First-principles data

Q: What does r²SCAN give for Mn$_{2}$Te$_{3}$ (No. 193)?
A: The DOS near E$_{F}$ (about ±0.2 eV) is 0.466 states/eV per atom, the DOS spin polarization near E$_{F}$ is 48.59 % and the max. atomic spin moment m$_{s}$ is 3.618 Bohr magnetons.

Q: What does PBEsol give for the (100) Sn$_{2}$HgBi$_{2}$ surface (No. 2) (17.6 Å thick layer)?
A: The average distance from each atom to its closest neighbor is 3.062 Å, the slab thickness between the outermost nuclei is 16.92 Å and the minimum nearest-neighbour distance is 3.030 Å.

Q: What does LDA give for the neutral Li interstitial in As$_{2}$SSe$_{2}$ (No. 166) (supercell size: 35 atoms, reference: pure elements) (remark: doubtful: it includes the strain energy of another functional's geometry)?
A: The E$_{f}$ is -0.84 eV.

Q: What does r²SCAN give for a Zr substitutional on Sn in NiAs-type IrSn (doped with 4.17% zirconium)?
A: The lattice parameter a is 3.993 Å, the c is 5.634 Å, the mean dopant–neighbour distance over the 6 closest atoms is 2.722 Å and the atomic volume change ΔΩ/Ω$_{0}$ is 0.202 %.

Task: estimate the r²SCAN result for Cu substituting for Mg in MgGeP2 (I-42d) (1 in 10).
Answer: lattice parameter a 5.732 Å, c 10.57 Å, mean dopant–neighbour distance over the 4 closest atoms 2.331 Å and atomic volume change ΔΩ/Ω$_{0}$ -1.630 %

Task: estimate the PBEsol result for TaAg4 (I4/m).
Answer: DOS near E$_{F}$ (about ±0.4 eV) 0.695 states/eV per atom, G$_{H}$ 39.47 GPa, Hill-averaged Young's modulus 108.8 GPa, c$_{11}$ 187.7 GPa, c$_{12}$ 124.0 GPa and c$_{13}$ 135.4 GPa

Q: What does r²SCAN give for an Al substitutional on Si (site 5 of 6) in Si$_{3}$GeSn$_{2}$ (No. 156) (1 in every 18 substituted)?
A: The DOS near E$_{F}$ (about ±0.4 eV) is 0.125 states/eV per atom.

Q: What does MACE-MPA-0 (machine-learned potential) give for Ir$_{4}$Rh$_{4}$Zn$_{4}$AlIn$_{3}$ (No. 215)?
A: The B$_{0}$ is 170 GPa.

Q: What does BEEF-vdW give for an In substitutional on Al (site 1 of 3) in Y$_{2}$IrPt$_{3}$Al$_{4}$ (No. 115) (1 in every 16 substituted) (remark: doubtful: it includes the strain energy of another functional's geometry)?
A: The ΔE$_{sub}$ is 1.15 eV.

Q: What does LDA give for 1T-SiTe$_{2}$?
A: The DOS near E$_{F}$ (about ±0.4 eV) is 0.475 states/eV per atom.

Task: estimate the TM result for the (100) RuRh$_{2}$Pt surface (No. 119) (5.7 Å thick layer).
Answer: DOS near E$_{F}$ (about ±0.2 eV) 1.464 states/eV per atom

Q: What does r²SCAN give for the (11$\bar{2}$0) Zr$_{3}$MoAl$_{2}$N$_{2}$ surface (No. 156) (6.4 Å thick layer)?
A: The surface energy per unit area is 1.81 J/m2.